{"compound": "hexagonal LaPdHg", "space_group": "P-62m", "method": "r²SCAN", "volumetric mass density [g/cm^3]": 10.38, "decomposition energy (negative if stable) [meV atom⁻¹]": -20, "crystal binding energy relative to isolated atoms [eV per atom]": 3.62, "electronic DOS g(EF) [per eV per atom]": 0.70}
{"compound": "orthorhombic CaYCu3", "space_group": "Cmcm", "method": "linear response in r2SCAN", "EPC constant λ (r2SCAN, SOC-corrected where applicable)": 0.52}
{"compound": "double perovskite Sr2CaWO6", "space_group": "P21/c", "method": "r²SCAN", "net spin moment [μB/atom]": 0.00}
{"compound": "LiMgIn", "space_group": "P63/mmc", "system": "(11-24) surface", "method": "r²SCAN", "work function φ [eV]": 3.63}
{"compound": "HfNi2Si3", "space_group": "I4/mmm", "method": "r²SCAN", "net spin moment [μB/atom]": 0.00}
{"compound": "hexagonal ScZnIn", "space_group": "P-62m", "method": "r²SCAN", "bulk modulus [GPa]": 78}
{"compound": "orthorhombic SnO(151) surface", "space_group": "Cmcm", "method": "r2SCAN+rVV10", "remark": "perhaps lowered by a distortion", "E_surf [J m-2]": 0.24}
{"compound": "tetragonal Ta4GaSi", "space_group": "P4/mcc", "method": "r²SCAN", "formation energy from the elements [eV per atom]": -0.47}
{"compound": "CaCu4Ga", "space_group": "P-6m2", "method": "r²SCAN", "V/N [Å^3/atom]": 15.3}
{"compound": "Mg2CdSe3", "space_group": "Cc", "method": "r2SCAN+rVV10", "volumetric mass density [g/cm^3]": 4.11, "decomposition energy (negative if stable) [meV atom⁻¹]": 17, "crystal binding energy relative to isolated atoms [eV per atom]": 3.39}
{"compound": "cubic In3O4(100) surface", "space_group": "Fd-3m", "method": "r²SCAN", "work function φ [eV]": 3.59}
{"compound": "α-GaGeTe", "method": "HSE06+D3", "formation energy from the elements [eV per atom]": -0.27}
{"compound": "hexagonal K3As", "space_group": "P63cm", "method": "r2SCAN+rVV10", "net spin moment [μB/atom]": 0.00}
{"compound": "Ti2V2C3", "space_group": "C2/c", "method": "r²SCAN", "electron-phonon resistivity at 300 K [micro-ohm cm]": 36.8}
{"compound": "CuZn2GaS4", "space_group": "I-42m", "method": "r2SCAN+rVV10", "maximum M2 (longitudinal acoustic mode) [10⁻¹⁵ s³/kg]": 5.63, "Brillouin figure (n⁷p²/ρv)_max [10⁻⁹ m² s/kg]": 131, "pressure coefficient of the mean refractive index [10⁻³ per GPa]": -1.36, "max. stress optical coefficient (SOC) [per TPa]": 23.7}
{"compound": "ZnAl4As4Se", "space_group": "R3m", "method": "Boltzmann equation in r2SCAN", "relative coherence contribution to the lattice thermal conductivity at room temperature (BTE, r2SCAN) [%]": 0.43, "κL,max/κL,min at room temperature (r2SCAN, BTE)": 1.87, "r2SCAN BTE phonon thermal conductivity κph in the direction of poorest heat conduction at room temperature [W m-1 K-1]": 14.81, "mean relative phonon linewidth at room temperature (BTE, r2SCAN) [%]": 0.51, "average κL (r2SCAN, 300 K) [W m-1 K-1]": 23.4}
{"compound": "monoclinic PtTeO4", "space_group": "C2/c", "method": "r²SCAN", "V/N [Å^3/atom]": 17.3}
{"compound": "hexagonal CsCa(CO3)F", "space_group": "P-62m", "method": "r²SCAN", "bulk modulus [GPa]": 54}
{"compound": "monoclinic Ca2Bi2O2Se3", "space_group": "C2/m", "method": "HSE", "computed bandgap [eV]": 1.16}
{"compound": "cubic RhSbS", "space_group": "P213", "method": "r2SCAN+D4", "formation energy from the elements [eV per atom]": -0.70}
{"compound": "K2NiF4-type Sr2MnO4", "method": "Meep, on r2SCAN with the gap of HSE06", "wire-grid polarizer extinction ratio at 248 nm [dB]": 22.5, "wire-grid transmission for the passed polarisation at 248 nm [%]": 49}
{"compound": "rhombohedral perovskite LaAlO3(10-14) surface", "method": "r²SCAN", "valence band maximum below the vacuum level [eV]": 6.43}
{"compound": "NbVInC", "space_group": "P-3m1", "method": "GGA-PBEsol", "bulk modulus [GPa]": 163}
{"compound": "HfTiN2", "space_group": "R-3m", "method": "the Boltzmann equation for a metal (r2SCAN, scaled by Ziman's formula, with PBEsol's spin-orbit correction)", "ρph(77 K) from Ziman's formula (r2SCAN, with any SOC correction) [micro-ohm cm]": 2.37}